DFT results

With GGA-PBEsol, we obtain for a (100)-oriented monoclinic Co$_2$La$_2$Mg$_3$ surface (C2/m, no. 12) (5.0 Å film) a mean density of states in a window of roughly ±0.2 eV centred on E$_F$ of 0.838 states/eV per atom, a largest atomic spin magnetic moment of 0.001 μ_B and a spin polarization around the Fermi energy of 8.37 %. With HSE, we obtain for a (110)-oriented orthorhombic GaAu surface (Pnma, no. 62) (9.3 Å film) (remark: doubtful) a mean density of states in a window of roughly ±0.2 eV centred on E$_F$ of 0.216 states/eV per atom. With GGA-PBEsol, we obtain for a (101)-oriented tetragonal Bi$_4$PdRh surface (P4/mmm, no. 123) (7.7 Å film) a mean density of states in a window of roughly ±0.2 eV centred on E$_F$ of 0.537 states/eV per atom. Calculations on a (110)-oriented cubic PtRhScMg surface (F$\bar{4}$3m, no. 216) (6.7 Å film) with HSE yield a mean density of states in a window of roughly ±0.2 eV centred on E$_F$ of 0.355 states/eV per atom. With HSE, we obtain for rhombohedral Cu$_3$Pt$_3$Ti$_2$ (R32, no. 155) a mean density of states in a window of roughly ±0.2 eV centred on E$_F$ of 0.285 states/eV per atom. Calculations on a (11$\bar{2}$0)-oriented rhombohedral La$_4$N$_2$O surface (R$\bar{3}$m, no. 166) (9.1 Å film) with GGA-PBEsol yield a mean density of states in a window of roughly ±0.2 eV centred on E$_F$ of 0.606 states/eV per atom. With SCAN+rVV10, we obtain for the (10-10) surface of MgScGa (P63/mmc) (12.3 Å film) (remark: doubtful) a mean density of states in a window of roughly ±0.2 eV centred on E$_F$ of 0.798 states/eV per atom. Calculations on a (010)-oriented monoclinic AlNiPt$_2$Co$_2$ surface (C2/m, no. 12) (3.7 Å film) with vdW-DF-cx yield a mean density of states in a window of roughly ±0.2 eV centred on E$_F$ of 1.332 states/eV per atom, a spin polarization around the Fermi energy of -70.84 % and a largest atomic spin magnetic moment of 1.815 μ_B. Calculations on a (110)-oriented cubic BiAu surface (Fm$\bar{3}$m, no. 225) (6.2 Å film) with r²SCAN (remark: doubtful) yield a mean density of states in a window of roughly ±0.2 eV centred on E$_F$ of 0.399 states/eV per atom. Calculations on a 2D form of hexagonal Ni$_3$GeTe$_2$ (P6$_3$/mmc, no. 194) (1 layer) with rVV10 yield a mean density of states in a window of roughly ±0.2 eV centred on E$_F$ of 0.634 states/eV per atom. With BEEF-vdW, we obtain for the (100) surface of YPd5Al2 (I4/mmm) (10.2 Å film) a mean density of states in a window of roughly ±0.2 eV centred on E$_F$ of 0.417 states/eV per atom. Calculations on a (10$\bar{1}$0)-oriented hexagonal SnPd$_2$Y surface (P6$_3$/mmc, no. 194) (7.8 Å film) with r2SCAN+SOC yield a mean density of states in a window of roughly ±0.2 eV centred on E$_F$ of 0.690 states/eV per atom. With r2SCAN+SOC, we obtain for a (10$\bar{1}$0)-oriented hexagonal GaPd$_2$Sr surface (P6$_3$/mmc, no. 194) (11.3 Å film) a mean density of states in a window of roughly ±0.2 eV centred on E$_F$ of 0.523 states/eV per atom. With HISS, we obtain for a (100)-oriented tetragonal Al$_4$Fe$_3$ surface (I4/mmm, no. 139) (5.9 Å film) (remark: doubtful: the cells may be in different spin or electronic states, so their differences needn't come from the stated change) a mean density of states in a window of roughly ±0.2 eV centred on E$_F$ of 0.245 states/eV per atom, a spin polarization around the Fermi energy of -28.31 % and a largest atomic spin magnetic moment of 3.009 μ_B. Calculations on a (10$\bar{1}$1)-oriented rhombohedral Cu$_3$Si$_2$ surface (R$\bar{3}$m, no. 166) (4.6 Å film) with vdW-DF-C09 (remark: doubtful) yield a mean density of states in a window of roughly ±0.2 eV centred on E$_F$ of 0.305 states/eV per atom. Calculations on Ca2Sc2Sb2P (I4/mmm) with r2SCAN+SOC yield a mean density of states in a window of roughly ±0.2 eV centred on E$_F$ of 0.625 states/eV per atom. With GGA-PBEsol, we obtain for the (10-11) surface of V4Cr (R-3m) (10.3 Å film) a mean density of states in a window of roughly ±0.2 eV centred on E$_F$ of 1.281 states/eV per atom. With PBEsol+D3(BJ), we obtain for a (100) film of Mg3Si2 (about 8 Å thick) a mean density of states in a window of roughly ±0.2 eV centred on E$_F$ of 0.293 states/eV per atom. With r²SCAN, we obtain for a (100)-oriented tetragonal GaPtBa surface (P4/nmm, no. 129) (9.3 Å film) a mean density of states in a window of roughly ±0.2 eV centred on E$_F$ of 0.595 states/eV per atom. With HSE, we obtain for a (100)-oriented tetragonal Al$_3$CoRu$_2$ surface (P4/nmm, no. 129) (4.1 Å film) a mean density of states in a window of roughly ±0.2 eV centred on E$_F$ of 0.449 states/eV per atom, a spin polarization around the Fermi energy of 19.68 % and a largest atomic spin magnetic moment of 1.778 μ_B. With r²SCAN, we obtain for CrB-type manganese monoboride a mean density of states in a window of roughly ±0.2 eV centred on E$_F$ of 0.317 states/eV per atom, a Fermi-surface average of v$_F$ of 3.370 10⁵ m/s, a spin polarization around the Fermi energy of 10.04 % and a largest atomic spin magnetic moment of 2.234 μ_B. Calculations on a (010) film of VMo3 (about 9 Å thick ({110} on the underlying cubic axes), with Ti for the outermost V) with r²SCAN (remark: doubtful) yield a mean density of states in a window of roughly ±0.2 eV centred on E$_F$ of 0.855 states/eV per atom. Calculations on the (110) surface of LaPt2SnP (P4/nmm) (4.5 Å film) with GGA-PBEsol (remark: doubtful) yield a mean density of states in a window of roughly ±0.2 eV centred on E$_F$ of 0.679 states/eV per atom. Calculations on monoclinic Mn$_2$TiS$_6$ (C2/m, no. 12) with rVV10 yield a mean density of states in a window of roughly ±0.2 eV centred on E$_F$ of 0.238 states/eV per atom, a spin polarization around the Fermi energy of -19.13 %, a Voigt–Reuss–Hill shear modulus of 15.01 GPa, a Young's modulus (Voigt–Reuss–Hill average) of 39.60 GPa, a largest atomic spin magnetic moment of 2.757 μ_B and a Poisson's ratio (Hill) of 0.319. With HISS, we obtain for a (100)-oriented tetragonal AlFe$_5$Mn$_2$ surface (I4/mmm, no. 139) (5.8 Å film) a mean density of states in a window of roughly ±0.2 eV centred on E$_F$ of 0.190 states/eV per atom, a spin polarization around the Fermi energy of 44.53 % and a largest atomic spin magnetic moment of 3.888 μ_B. With optB86b-vdW, we obtain for Hf3Ru2Ni (P4/mmm) a mean density of states in a window of roughly ±0.2 eV centred on E$_F$ of 0.698 states/eV per atom. Calculations on a (010)-oriented monoclinic Sn$_2$Ni$_3$Cu$_2$ surface (Cm, no. 8) (9.7 Å film) with HISS yield a mean density of states in a window of roughly ±0.2 eV centred on E$_F$ of 0.358 states/eV per atom. With r²SCAN, we obtain for a (100)-oriented monoclinic Al$_3$Ag$_5$ surface (C2/m, no. 12) (9.2 Å film) a mean density of states in a window of roughly ±0.2 eV centred on E$_F$ of 0.315 states/eV per atom. Calculations on a (110)-oriented tetragonal Ni$_3$Ir surface (P4/mmm, no. 123) (11.0 Å film) with HSE (remark: doubtful: the cells may be in different spin or electronic states, so their differences needn't come from the stated change) yield a mean density of states in a window of roughly ±0.2 eV centred on E$_F$ of 0.299 states/eV per atom, a spin polarization around the Fermi energy of -6.80 % and a largest atomic spin magnetic moment of 1.187 μ_B. With GGA-PBEsol, we obtain for the (11-20) surface of CoNiCu2 (R3m) (7.4 Å film) a mean density of states in a window of roughly ±0.2 eV centred on E$_F$ of 0.961 states/eV per atom, a spin polarization around the Fermi energy of -61.15 % and a largest atomic spin magnetic moment of 1.873 μ_B. Calculations on hexagonal SnAsSe$_3$ (P6$_3$mc, no. 186) with MS-PBEl yield a mean density of states in a window of roughly ±0.2 eV centred on E$_F$ of 0.511 states/eV per atom. Calculations on tetragonal RhSc$_4$Mg$_3$ (P4/mmm, no. 123) with GGA-PBEsol yield a mean density of states in a window of roughly ±0.2 eV centred on E$_F$ of 0.991 states/eV per atom, a Voigt–Reuss–Hill shear modulus of 22.00 GPa, a Young's modulus (Voigt–Reuss–Hill average) of 58.47 GPa, a single-crystal elastic constant C11 of 86.87 GPa, a single-crystal elastic constant C12 of 53.25 GPa and a single-crystal elastic constant C13 of 54.28 GPa.